First-principles data

Calculations on AuAgS2 [#12] (+2.25% biaxial strain in the (010) plane) with r²SCAN+D3(BJ) yield a volume of 20.7 Å³/atom.